DFT results

sinoite (Si₂ON₂), interstitial B by r2SCAN with HSE06 band edges (remark: a lower state may be missing) → zero-phonon transition energy for hole capture by the q = -1 defect 3.39 eV, lattice relaxation energy for hole capture by the -1 charge state 0.82 eV, mean phonon energy ħω for hole capture at q = -1 94 meV, classical barrier ΔE_b for non-radiative hole capture in the -1 charge state 2.02 eV, FWHM at 300 K of the luminescence from hole capture by a centre of charge -1 0.67 eV
bixbyite In₂O₃, Mn incorporated on the In sublattice, 24d site, 6-fold O coordination, mean distance 2.19 Å by r2SCAN with HSE06 band edges (remark: the carriers may be the host's own; a charge may not be stable; this method missed its lab check on levels) → E_ZPL (electron capture, initial charge +2) 2.12 eV, d_FC (electron capture, initial charge state +2) 0.70 eV, average phonon energy ⟨ħω⟩ for electron trapping at a defect of charge +2 65 meV, Huang–Rhys factor (lower bound) for electron capture in the +2 charge state 10.9, classical NMP barrier (e⁻ capture, initial charge state +2) 0.71 eV, PL band width W(300 K) for electron capture by the +2 state 0.55 eV
GeSi₃ [No. 115], Nb incorporated on the Ge sublattice, atomically ordered alloy by r2SCAN with HSE06 band edges (remark: a charge may not be stable; this method missed its lab check on levels) → zero-phonon transition energy for hole capture by the q = -1 defect 0.52 eV, lattice relaxation energy for hole capture by the -1 charge state 0.05 eV, FWHM at 300 K of the luminescence from hole capture by a centre of charge -1 0.12 eV
diamond-cubic Ge, interstitial Zn by DD-RSH-CAM (remark: an unsure finite-size correction; a lower state may be missing; this method missed its lab check on levels) → zero-phonon transition energy for hole capture by the q = 0 defect 0.43 eV, lattice relaxation energy for hole capture by the 0 charge state 0.04 eV, PL peak position for radiative hole capture by the 0 charge state 0.39 eV, FWHM at 300 K of the luminescence from hole capture by a centre of charge 0 0.11 eV
B3 AlP, interstitial W by DD-RSH-CAM (remark: a lower state may be missing; this method missed its lab check on levels) → zero-phonon transition energy for hole capture by the q = 0 defect 1.46 eV, lattice relaxation energy for hole capture by the 0 charge state 0.19 eV, mean phonon energy ħω for hole capture at q = 0 45 meV, lower-bound Huang-Rhys factor for capture of a hole by the defect with charge 0 4.2, classical barrier ΔE_b for non-radiative hole capture in the 0 charge state 2.12 eV, PL peak position for radiative hole capture by the 0 charge state 1.27 eV
ZrSiO4 [I41/amd], interstitial Ar by r2SCAN with HSE06 band edges (remark: the carriers may be the host's own; a lower state may be missing; the guest may have taken a host atom's site) → E_ZPL (electron capture, initial charge +2) 4.48 eV, d_FC (electron capture, initial charge state +2) 3.54 eV
zircon-type HfSiO₄, Zn incorporated on the Si sublattice by HSE06 → E_ZPL (electron capture, initial charge -1) 5.59 eV, d_FC (electron capture, initial charge state -1) 0.78 eV, average phonon energy ⟨ħω⟩ for electron trapping at a defect of charge -1 83 meV, Huang–Rhys factor (lower bound) for electron capture in the -1 charge state 9.3, classical NMP barrier (e⁻ capture, initial charge state -1) 7.45 eV, PL peak position for radiative electron capture by the -1 charge state 4.81 eV
rhombohedral YOF [No. 166], Si incorporated on the O sublattice by r2SCAN with HSE06 band edges (remark: an unsure finite-size correction) → zero-phonon transition energy for hole capture by the q = +2 defect 3.66 eV, lattice relaxation energy for hole capture by the +2 charge state 1.27 eV, mean phonon energy ħω for hole capture at q = +2 59 meV, lower-bound Huang-Rhys factor for capture of a hole by the defect with charge +2 21.6, classical barrier ΔE_b for non-radiative hole capture in the +2 charge state 1.14 eV, FWHM at 300 K of the luminescence from hole capture by a centre of charge +2 0.71 eV
BN [No. 216], As incorporated on the N sublattice by DD-RSH-CAM → E_ZPL (electron capture, initial charge +1) 5.33 eV, d_FC (electron capture, initial charge state +1) 0.73 eV, average phonon energy ⟨ħω⟩ for electron trapping at a defect of charge +1 137 meV, Huang–Rhys factor (lower bound) for electron capture in the +1 charge state 5.3, classical NMP barrier (e⁻ capture, initial charge state +1) 7.26 eV, PL peak position for radiative electron capture by the +1 charge state 4.60 eV
3C-SiC, Re incorporated on the C sublattice by r2SCAN with HSE06 band edges → E_ZPL (electron capture, initial charge +2) 1.35 eV, d_FC (electron capture, initial charge state +2) 0.27 eV, average phonon energy ⟨ħω⟩ for electron trapping at a defect of charge +2 76 meV, Huang–Rhys factor (lower bound) for electron capture in the +2 charge state 3.6, classical NMP barrier (e⁻ capture, initial charge state +2) 1.05 eV, PL band width W(300 K) for electron capture by the +2 state 0.36 eV
zinc-blende GeSi [F-43m], Cd on Ge's site by r2SCAN with HSE06 band edges (remark: a charge may not be stable) → E_ZPL (electron capture, initial charge 0) 0.69 eV
2H-AlN, Cr incorporated on the Al sublattice by HSE06 (remark: this method missed its lab check on levels) → E_ZPL (electron capture, initial charge +1) 3.11 eV, d_FC (electron capture, initial charge state +1) 0.92 eV, average phonon energy ⟨ħω⟩ for electron trapping at a defect of charge +1 94 meV, Huang–Rhys factor (lower bound) for electron capture in the +1 charge state 9.7, classical NMP barrier (e⁻ capture, initial charge state +1) 1.31 eV, PL peak position for radiative electron capture by the +1 charge state 2.19 eV
zinc blende CdS, W incorporated on the Cd sublattice by DD-RSH-CAM → zero-phonon transition energy for hole capture by the q = +1 defect 2.07 eV, lattice relaxation energy for hole capture by the +1 charge state 0.59 eV, mean phonon energy ħω for hole capture at q = +1 36 meV, lower-bound Huang-Rhys factor for capture of a hole by the defect with charge +1 16.3, classical barrier ΔE_b for non-radiative hole capture in the +1 charge state 0.94 eV, PL peak position for radiative hole capture by the +1 charge state 1.48 eV
2H-WS₂, Mn incorporated on the W sublattice by DD-RSH-CAM (remark: this method missed its lab check on levels) → E_ZPL (electron capture, initial charge 0) 1.16 eV, d_FC (electron capture, initial charge state 0) 0.14 eV, average phonon energy ⟨ħω⟩ for electron trapping at a defect of charge 0 18 meV, Huang–Rhys factor (lower bound) for electron capture in the 0 charge state 7.6, classical NMP barrier (e⁻ capture, initial charge state 0) 1.84 eV, PL peak position for radiative electron capture by the 0 charge state 1.02 eV
YAG (Y₃Al₅O₁₂), As incorporated on the Y sublattice by r2SCAN with HSE06 band edges (remark: a charge may not be stable) → E_ZPL (electron capture, initial charge +1) 4.59 eV, d_FC (electron capture, initial charge state +1) 1.22 eV, average phonon energy ⟨ħω⟩ for electron trapping at a defect of charge +1 72 meV, Huang–Rhys factor (lower bound) for electron capture in the +1 charge state 17.0, classical NMP barrier (e⁻ capture, initial charge state +1) 2.34 eV, PL band width W(300 K) for electron capture by the +1 state 0.74 eV
cubic diamond (C), Au substitutional by HSE06 → zero-phonon transition energy for hole capture by the q = -1 defect 3.49 eV, lattice relaxation energy for hole capture by the -1 charge state 0.21 eV, mean phonon energy ħω for hole capture at q = -1 91 meV, classical barrier ΔE_b for non-radiative hole capture in the -1 charge state 13.00 eV, PL peak position for radiative hole capture by the -1 charge state 3.28 eV, FWHM at 300 K of the luminescence from hole capture by a centre of charge -1 0.33 eV
low quartz (SiO₂), B incorporated on the Si sublattice by r2SCAN with HSE06 band edges + a polaron self-interaction correction (remark: this method missed its lab check on levels) → E_ZPL (electron capture, initial charge 0) 4.88 eV, d_FC (electron capture, initial charge state 0) 1.52 eV, average phonon energy ⟨ħω⟩ for electron trapping at a defect of charge 0 105 meV, Huang–Rhys factor (lower bound) for electron capture in the 0 charge state 14.5, classical NMP barrier (e⁻ capture, initial charge state 0) 1.87 eV, PL band width W(300 K) for electron capture by the 0 state 0.96 eV
A-La₂O₃, interstitial B by r2SCAN with HSE06 band edges (remark: a lower state may be missing) → zero-phonon transition energy for hole capture by the q = -1 defect 3.91 eV, lattice relaxation energy for hole capture by the -1 charge state 0.97 eV, mean phonon energy ħω for hole capture at q = -1 76 meV, classical barrier ΔE_b for non-radiative hole capture in the -1 charge state 2.23 eV, FWHM at 300 K of the luminescence from hole capture by a centre of charge -1 0.67 eV
zinc blende InP, interstitial Ni by r2SCAN+rVV10 with HSE06 band edges (remark: a lower state may be missing) → E_ZPL (electron capture, initial charge +1) 0.75 eV, d_FC (electron capture, initial charge state +1) 0.16 eV, average phonon energy ⟨ħω⟩ for electron trapping at a defect of charge +1 24 meV, Huang–Rhys factor (lower bound) for electron capture in the +1 charge state 6.7, classical NMP barrier (e⁻ capture, initial charge state +1) 0.56 eV, PL band width W(300 K) for electron capture by the +1 state 0.22 eV
HfO2 [Pca21], B on O's site, on the 4a site with 3 Hf + 1 O neighbours at a mean 2.21 Å by r2SCAN with HSE06 band edges → E_ZPL (electron capture, initial charge +4) 3.16 eV, d_FC (electron capture, initial charge state +4) 1.67 eV, PL band width W(300 K) for electron capture by the +4 state 0.73 eV
rutile SnO₂, Ag incorporated on the Sn sublattice by HSE06 → E_ZPL (electron capture, initial charge 0) 1.46 eV, d_FC (electron capture, initial charge state 0) 0.91 eV, average phonon energy ⟨ħω⟩ for electron trapping at a defect of charge 0 75 meV, Huang–Rhys factor (lower bound) for electron capture in the 0 charge state 12.0, classical NMP barrier (e⁻ capture, initial charge state 0) 0.08 eV
2H-MoSe2 [P63/mmc], Si on Se's site by HSE06 → E_ZPL (electron capture, initial charge 0) 0.77 eV
zincite (ZnO), Au incorporated on the Zn sublattice by HSE06 → zero-phonon transition energy for hole capture by the q = -1 defect 1.53 eV, lattice relaxation energy for hole capture by the -1 charge state 0.67 eV, mean phonon energy ħω for hole capture at q = -1 47 meV, lower-bound Huang-Rhys factor for capture of a hole by the defect with charge -1 14.3, classical barrier ΔE_b for non-radiative hole capture in the -1 charge state 0.28 eV, PL peak position for radiative hole capture by the -1 charge state 0.86 eV
ceria (CeO2) [Fm-3m], Zn on Ce's site by HSE06 (remark: a charge may not be stable) → E_ZPL (electron capture, initial charge +1) 2.17 eV, d_FC (electron capture, initial charge state +1) 1.15 eV, average phonon energy ⟨ħω⟩ for electron trapping at a defect of charge +1 85 meV, Huang–Rhys factor (lower bound) for electron capture in the +1 charge state 13.5, classical NMP barrier (e⁻ capture, initial charge state +1) 0.23 eV, PL peak position for radiative electron capture by the +1 charge state 1.02 eV
B-Ta₂O₅ [No. 15], interstitial Ag by HSE06 (remark: a lower state may be missing; this method missed its lab check on levels) → E_ZPL (electron capture, initial charge +2) 3.52 eV, d_FC (electron capture, initial charge state +2) 1.34 eV, average phonon energy ⟨ħω⟩ for electron trapping at a defect of charge +2 56 meV, classical NMP barrier (e⁻ capture, initial charge state +2) 0.88 eV, PL peak position for radiative electron capture by the +2 charge state 2.17 eV, PL band width W(300 K) for electron capture by the +2 state 0.73 eV
alpha-Al2O3 [R-3c], interstitial W by r2SCAN with HSE06 band edges (remark: a lower state may be missing; an unsure finite-size correction; the guest may have taken a host atom's site) → zero-phonon transition energy for hole capture by the q = +2 defect 4.60 eV, lattice relaxation energy for hole capture by the +2 charge state 2.92 eV, FWHM at 300 K of the luminescence from hole capture by a centre of charge +2 1.05 eV
α-Ga2O3 [R-3c], interstitial W by DD-RSH-CAM (remark: a lower state may be missing; an unsure finite-size correction; this method missed its lab check on levels) → E_ZPL (electron capture, initial charge +6) 3.12 eV, d_FC (electron capture, initial charge state +6) 1.05 eV, average phonon energy ⟨ħω⟩ for electron trapping at a defect of charge +6 93 meV, Huang–Rhys factor (lower bound) for electron capture in the +6 charge state 11.4, classical NMP barrier (e⁻ capture, initial charge state +6) 1.01 eV, PL peak position for radiative electron capture by the +6 charge state 2.07 eV
molybdenite (MoS₂) [No. 194], interstitial Ni by DD-RSH-CAM (remark: a lower state may be missing; a charge may not be stable; this method missed its lab check on levels) → zero-phonon transition energy for hole capture by the q = +1 defect 0.98 eV, lattice relaxation energy for hole capture by the +1 charge state 0.88 eV
As₂Se₃ [No. 12], O incorporated on the Se sublattice, at the 4i position with 3 As nearest neighbours at 2.64 Å on average by r2SCAN+rVV10 with HSE06 band edges (remark: this method missed its lab check on levels) → E_ZPL (electron capture, initial charge -1) 0.75 eV
InAl₇N₈ [No. 8], W incorporated on the Al sublattice, atomically ordered alloy, substitution at the 4b Wyckoff site, 4 neighbouring N atoms, average site–N distance 1.90 Å by r2SCAN with HSE06 band edges → zero-phonon transition energy for hole capture by the q = +1 defect 2.28 eV, lattice relaxation energy for hole capture by the +1 charge state 0.74 eV, mean phonon energy ħω for hole capture at q = +1 83 meV, lower-bound Huang-Rhys factor for capture of a hole by the defect with charge +1 9.0, classical barrier ΔE_b for non-radiative hole capture in the +1 charge state 0.79 eV, FWHM at 300 K of the luminescence from hole capture by a centre of charge +1 0.61 eV
ScAl7N8 [Cm], interstitial Cl, an ordered alloy by HSE06 (remark: a lower state may be missing; not converged with the cell's size; this method missed its lab check on levels) → zero-phonon transition energy for hole capture by the q = -1 defect 2.89 eV, lattice relaxation energy for hole capture by the -1 charge state 1.04 eV, mean phonon energy ħω for hole capture at q = -1 68 meV, lower-bound Huang-Rhys factor for capture of a hole by the defect with charge -1 15.3, classical barrier ΔE_b for non-radiative hole capture in the -1 charge state 0.81 eV, PL peak position for radiative hole capture by the -1 charge state 1.84 eV
CuAu-ordered GaAlAs₂, Bi incorporated on the Al sublattice, atomically ordered alloy by r2SCAN with HSE06 band edges → zero-phonon transition energy for hole capture by the q = 0 defect 0.94 eV, lattice relaxation energy for hole capture by the 0 charge state 0.12 eV, mean phonon energy ħω for hole capture at q = 0 28 meV, lower-bound Huang-Rhys factor for capture of a hole by the defect with charge 0 4.2, classical barrier ΔE_b for non-radiative hole capture in the 0 charge state 1.39 eV, FWHM at 300 K of the luminescence from hole capture by a centre of charge 0 0.19 eV